## BiSbTe<sub>3</sub> [C2/m, no. 12]
DFT-r2SCAN results
remark: doubtful: it includes the strain energy of another functional's geometry
energy of mixing from Sb2Te3 and Bi2Te3 in the P-3m1 structure: 1.865 meV/atom